* pristine am-Al2O3 surface, surface Al atom (bonded to 3 O, and to Cl of the adsorbate; 0.2 Å below the adsorbate-free surface's top heavy atom) beside reacted HfCl4 (split into Cl3Hf (on Al and O) and Cl (on Al)), coverage 0.90 × 10¹⁴ cm⁻²: r2SCAN on r2SCAN+rVV10 geometries (remark: one small patch, and a learned potential made the glass; other products may be lower) Bader charge of Al (ground state) 2.46 e, Bader charge of Al (with the core hole, counting its charge) 2.86 e